Compound; Space group; Case; Theory; Remark; Result
NTa2; P-31m; Ta diffusion via vacancies, self-diffusion; r2SCAN; -; "defect-induced volume change upon relaxation, lowest-energy state -3.9 Å3; transition-state relaxation volume -0.6 Å3"
fcc Rh(111) / L10 TiAl(101) junction; -; listed from the bottom up, matched at 13:6 surface cells, strained by up to 1%, each crystal's close-packed rows turned from the last one's by 16°; r2SCAN + Landauer transport; "this method missed its lab check on sharp joins of pure metals; an idealized interface; may not be converged; its magnetic state is unsure"; "specific resistance 1.58 fΩ m²; ⟨R⟩ for electrons impinging from the bottom Rh lead 83.4 %; mean interface reflection probability for electrons from the upper TiAl 32.5 %; areal Landauer conductance 0.3657 ×10¹⁵ S/m²"
AsGa; P63mc; (0001) I2 intrinsic stacking fault; HSE06 on r2SCAN geometries; -; planar fault energy -48.1 mJ/m²
bare Rh(111) surface; -; "surface Rh atom (bonded to 9 Rh, and to O of the adsorbate; 0.1 Å above the adsorbate-free surface's top heavy atom; one of 2 alike) beside intact adsorbed MoO2Cl2, coverage 1.01 per nm²"; r2SCAN ΔSCF on r2SCAN+rVV10 geometries; "its lab check passed, but had no case like this; at best metastable, as a reacted form is lower"; "Rh 3d5/2 core-level binding energy (CLBE, Fermi-level reference, aligned to one measured peak) 307.12 eV; Rh 3d5/2 core-level shift with respect to the substrate line -0.10 eV; initial-state component of the Rh 3d5/2 binding energy shift with respect to the substrate line -0.19 eV; final-state relaxation term in BE(Rh 3d5/2) − BE(substrate Rh 3d5/2) 0.09 eV"
glassy InGaZnO4; -; "O atom (bonded to 2 In and 1 Ga; 3.98 Å from the defect) at interstitial H (charge +1; as a hydroxyl; nearest metals Ga at 2.3 Å, In at 2.7 Å, In at 2.8 Å, Ga at 2.8 Å and In at 3.0 Å)"; LAK on r2SCAN geometries; "such values missed their lab check; a learned potential made the glass; the sign means little, as η is near 1"; ¹⁷O QCC (C_Q) 3.51 MHz
hexagonal wurtzite Zn0.67Mg0.33O with 2.08% oxygen deficiency in the form of uncompensated vacancies; -; stress-free, one quasi-random Zn32Mg16O47 cell, single domain; r2SCAN+rVV10; not checked against measurements; "piezoelectric coefficient e33 1.40 C/m2; piezoelectric coefficient e31 -0.63 C/m2; piezoelectric coefficient e15 -0.45 C/m2; effective thin-film piezoelectric coefficient e31,f -1.39 C/m2"
*SiHF2 → *SiHF + *F on t-MoSi2(112) (tetragonal phase, Si-terminated); -; -; r2SCAN+rVV10//rev-vdW-DF2; "the same calculation in rev-vdW-DF2 missed its lab check; the saddle is mainly another motion than the bond's breaking"; reaction barrier measured from the adsorbed reactant 0.38 eV
bare W(110); -; "reaction [S]* + HfCp(OMe)3 → OMe* + [S]Hf(C5H5)(OMe)2 (HfCp(OMe)3 = (cyclopentadienyl)trimethoxohafnium) at a full inhibitor layer of butanethiol (bound by BuSH → C4H9* + S* + ½ H2; 2.7 per nm²), 1.48 nm² cell, gas at 10 Pa"; transition-state theory on optB88-vdW//r2SCAN+rVV10; "not checked against measurements; no saddle was found; the products lie above the transition state; with estimated vibrations"; "log10 of the net turnover frequency in s⁻¹ at 150 °C, neglecting competing reactions -41.9; log10 of the net turnover frequency in s⁻¹ at 250 °C, neglecting competing reactions -33.2; log10 of the net turnover frequency in s⁻¹ at 350 °C, neglecting competing reactions -27.4"
the gas-phase protolysis SiH2Cl2 + HCOOH → SiH2ClOCHO + HCl; -; -; r2SCAN-D4//ωB97X-D3(BJ); the same calculation in ωB97M-V missed its lab check on activation energies; 298 K activation enthalpy for the singlet channel measured from the separated-reactant asymptote 53.7 kJ/mol
pristine TiN(100); -; C atom (bonded to 3 H and C) of intact adsorbed EtSH, coverage 0.86 per nm²; r2SCAN+rVV10; -; "shortest C-H bond distance 1.09 Å; largest bond length d(C–H) 1.10 Å; length of the C–C bond 1.52 Å; Δz above the uppermost heavy atom of the adsorbate-free surface 3.3 Å"
pristine Ru(0001); -; "reaction HfCl4 → HfCl3* + Cl* at a full inhibitor layer of aniline (bound by aniline → C6H6N* + ½ H2; 1.9 per nm²), 1.57 nm² cell"; rev-vdW-DF2//r2SCAN+rVV10; not checked against measurements; "transition-state energy relative to the separated reactants -2.81 eV; reaction barrier from the adsorbed state 0.01 eV; ΔETS, inhibited minus uninhibited surface, each at its best site -0.48 eV; E(adsorbed products) − E(separated reactants) -3.04 eV"
Ga,F-codoped polar orthorhombic ZrO2 (Pca2₁) with Ga on 6.25% of cation sites and F on 3.12% of anion sites; -; stress-free, one quasi-random Zr30Ga2O62F2 cell, lowest unconstrained path found for polarization reversal in 32 formula units; HSE06 on r2SCAN+rVV10 geometries; "not checked against measurements; its saddle is one of uniform reversal"; polarization switching barrier 32.1 meV per formula unit